First-principles data

r2SCAN molecular dynamics run on F-modified Ge(100) (3.1 F atoms/nm² added to the clean p(2×2) buckled-dimer surface), recoil ejection of F from the surface, 5.156 eV primary knock-on atom F in the topmost position, 1 F–Ge bond to the slab, directed along the normal toward vacuum, 1.28 nm² cell, 0 K, one simulation finished: restoring force on F at 7.82 fs = 3.28 eV/Å, restoring force on F at 17.45 fs = 2.40 eV/Å, restoring force on F at 29.91 fs = 1.17 eV/Å, restoring force on F at 42.61 fs = 0.62 eV/Å, restoring force on F at 60.23 fs = 0.27 eV/Å
r2SCAN molecular dynamics run on initially bare Al(100), then modified (added F: 3.1 per nm²), recoil ejection of F from the surface, kick along the outward normal to the F atom, which has 1 F-Al bond to the surface and is outermost, 1.27 nm² cell at 0 K, one trajectory after a recoil of 8.192 eV finished: restoring force on F at 6.17 fs = 4.66 eV/Å, restoring force on F at 13.57 fs = 3.80 eV/Å, restoring force on F at 21.19 fs = 2.53 eV/Å, restoring force on F at 32.42 fs = 1.11 eV/Å, restoring force on F at 45.57 fs = 0.50 eV/Å, restoring force on F at 57.59 fs = 0.39 eV/Å
r2SCAN molecular dynamics run on rearranged form of fluorinated wurtzite ZnO(10-10), with F, recoil ejection of F from the surface, F atom 1.93 Å below the topmost atom, with 3 F-Zn bonds to the surface, 7.238 eV recoil along the outward surface normal, 1.34 nm² cell, 0 K, single trajectory finished: restoring force on F at 64.09 fs = 0.64 eV/Å, restoring force on F at 81.53 fs = 0.25 eV/Å